DFT results

r2SCAN + a wind-force scattering model run on iridium [Fm-3m], impurity-diffusion jump of one indium atom into a neighboring iridium vacancy, hop length 2.72 Å, hop vector (0, 0.5, 0.5) in units of the lattice vectors a, b, c (remark: this method missed its lab check; its sign is often wrong in transition metals) finished: electron-wind parameter K = ρZ_wind for I ∥ jump vector, counted negative when the wind drives the atom along the electron flow = 46 μΩ·cm
r2SCAN + a wind-force scattering model run on Cu [Fm-3m], jump of one solute Ga atom into a neighboring Cu vacancy, 2.53 Å jump with fractional vector 0, 0.5, 0.5 (remark: this method missed its lab check) finished: electron-wind parameter K = ρZ_wind for I ∥ jump vector, counted negative when the wind drives the atom along the electron flow = -166 μΩ·cm
LAK + a wind-force scattering model run on tantalum [Im-3m], impurity-diffusion jump of one ruthenium atom into a neighboring tantalum vacancy, hop length 2.86 Å, hop vector (0.5, 0.5, 0.5) in units of the lattice vectors a, b, c (remark: the same calculation in r2SCAN missed its lab check; its sign is often wrong in transition metals) finished: electron-wind parameter K = ρZ_wind for I ∥ jump vector, counted negative when the wind drives the atom along the electron flow = 65 μΩ·cm
RPBE + a wind-force scattering model run on LaSi2 [I41/amd], jump of one host La atom into a neighboring La vacancy, 4.07 Å jump with fractional vector 0, -0.5, 0.25 (remark: the same calculation in r2SCAN missed its lab check; may not be converged; its sign is often wrong in transition metals) finished: electron-wind parameter K = ρZ_wind for I ∥ jump vector, counted negative when the wind drives the atom along the electron flow = -124 μΩ·cm